Crystal  Symmetry  System  Method  Remark  Result
α-quartz silica  P3₂21  pair made of As at the Si position and a Si vacancy, charge 0, spin 1/2, about C1 symmetry, nucleus: Si with 4 O at 1.60 to 1.61 Å, 4.13 Å from the atom with the most spin  DD-PBE0 on HSE06 geometries  -  spin-up minus spin-down electron count in the atom's Voronoi cell 0.000 electrons
W_2 cluster on fluorinated α-Al₂O₃(0001) (15.3 bridging F/nm²)  -  most stable structure located, not reacted with the substrate  r²SCAN+rVV10  this method missed its lab check; the flat form isn't level  cluster binding energy per atom vs. separated adatoms on the surface (positive = bound) 1.88 eV; ΔE for detaching one adatom to infinite separation on the surface 3.76 eV; energy per atom above the bulk-metal reference 6.31 eV; per-atom atomization energy of the supported cluster, to free atoms and the bare surface 2.05 eV
gas-phase reaction WCl5Br → WCl5 + Br  -  -  a collision-limit estimate on ωB97M-V//PBE0-D3(BJ)  not checked against measurements; unsure, as CCSD(T) disagrees; spin-orbit coupling is treated only roughly  upper-bound log10 k(p→∞) at 200 °C, with k in s⁻¹ 5.5; upper-bound log10 k(p→∞) at 300 °C, with k in s⁻¹ 7.5; upper-bound log10 k(p→∞) at 400 °C, with k in s⁻¹ 8.9
ruthenium  P6₃/mmc  Mn on Ru's site at the coherent twin boundary on (10-11)  PBEsol on r²SCAN geometries  not checked against measurements; this method finds another magnetic state  segregation energy at the smaller site in the fault plane (negative = bound) -0.306 eV
HCHO(ads) → CH₂(ads) + O(ads) on Al-terminated γ-TiAl(110)  -  -  r²SCAN+rVV10//rev-vdW-DF2  the same calculation in rev-vdW-DF2 missed its lab check; a structure isn't fully relaxed; the energy of spin polarization is rev-vdW-DF2's; the slab's lower magnetic state isn't used  activation energy from the adsorbed reactant 0.74 eV; TS energy vs. gas-phase reactant -1.53 eV
the aqueous cleavage of the Si-O bond of Si(OSiH3)2F-OSiH3 (a cluster model of SiO2) by HCl  -  3 further explicit waters, etchant at 1 mol/L, its parts already together, associative path  PBE0-D3(BJ)/SMD//B3LYP-D4  this method missed its lab check  Δ‡G at 25 °C (greatest increase from the reactants or any preceding local minimum) 97.2 kJ mol⁻¹; log10 of the pseudo-first-order Eyring rate constant per bond in s⁻¹ at 25 °C and 1 mol/L preassociated etchant -4.2
dissociative electron capture by gaseous H₂CS to give HCS + H⁻  -  -  PBE0-D3(BJ)//ωB97X-D3(BJ)  not checked against measurements  reaction threshold energy from thermochemistry at 0 K 3.21 eV
3C-SiC:Sn (F-43m, 0.926% of Si sites, [Sn] = 4.5×10²⁰ cm⁻³)  -  periodic dopants in the neutral charge state, lattice vectors of the r2SCAN-relaxed undoped host, spin-orbit effects omitted  LAK on r²SCAN geometries  not checked against measurements  conduction-band velocity normalised to the undoped value, after correction for supercell folding, at the energy to which one electron per dopant would fill the band 1; unfolded conduction-band spectral weight at the Fermi level expected for one electron per dopant 99 %; projection of the conduction band onto Sn atoms at the Fermi energy for one electron per dopant atom 1.1 %; replaced-atom character of the undoped conduction band at the energy corresponding to a filling of one electron per dopant 0.7 %
gas-phase dissociative electron attachment e⁻ + SiH2MeCl → SiH2Cl + CH3⁻  -  -  ωB97M-V//ωB97X-D3(BJ)  not checked against measurements  reaction threshold energy from thermochemistry at 0 K 3.89 eV
Pca21 HfO₂(001) capacitor with LaO-terminated LaNiO₃(001) electrodes under short-circuit boundary conditions  -  8 cation planes thick, cubic perovskite LaNiO3 strained to fit the film, abrupt single-domain model, polarization counted from cubic fluorite, at the interface that the polarization points away from  r²SCAN+rVV10  not checked against measurements; the electrode is strained by up to 6.6%; an electrode reconstructed  d_int (last cation plane of the film to first plane of the electrode) 2.75 Å; buckling of the first electrode layer 1.03 Å; Bader charge summed over the near half of the electrode, per interface area 2.36 e/nm²; avg. Bader charge, outermost film O -1.31 e; maximum height of the film's O atoms above its outermost cation plane 1.20 Å
gas-phase dissociative ionization e⁻ + ScMe2(OH) → ScMe(OH)⁺ + CH3 + 2 e⁻  -  -  ωB97M-V//ωB97X-D3(BJ)  not checked against measurements  reaction threshold energy from thermochemistry at 0 K 8.95 eV
isolated neutral Sc–Cr diatomic system  -  energetically lowest electronic state obtained  scalar-relativistic r²SCAN  -  energy of the HOMO with the atoms 0.2 Å apart -4.23 eV; energy of the HOMO with the atoms 0.25 Å apart -4.04 eV; energy of the HOMO with the atoms 0.3 Å apart -2.94 eV; energy of the HOMO with the atoms 0.35 Å apart -2.97 eV; energy of the HOMO with the atoms 0.4 Å apart -2.77 eV; energy of the HOMO with the atoms 0.45 Å apart -2.58 eV